Formula & Space group & Theory & Electric field gradient V$_{zz}$ at Mg [×10²¹ V/m²] & Quadrupole asymmetry parameter for magnesium & Mg quadrupolar coupling magnitude [MHz] & Highest ν$_{NQR}$(Mg) [MHz] & Electric field gradient V$_{zz}$ at In [×10²¹ V/m²] & Quadrupole asymmetry parameter for indium \\
\hline
tetragonal Sc$_{3}$Mg$_{2}$In & P4/mmm & DFT-r2SCAN & 0.51 & 0.04 & 2.47 & 0.740 & -6.20 & 0.23 \\